Computed values

According to rev-vdW-DF2, WO₂F on Si-terminated tetragonal WSi₂(112) in the presence of preadsorbed oxygen (4.8 × 10¹⁴ atoms/cm²) (periodic surface cell of 1.24 square nanometres) (remark: the surface itself rearranges) has a shortest W(adsorbate)–W(surface) bond length of 2.50 Å, a minimum bond length from adsorbed-species tungsten to surface silicon of 2.62 Å, a minimum bond length from adsorbed-species oxygen to surface silicon of 1.66 Å, a W–F bond length in the adsorbate of 1.89 Å and a longest W–O bond in the adsorbed species of 1.97 Å.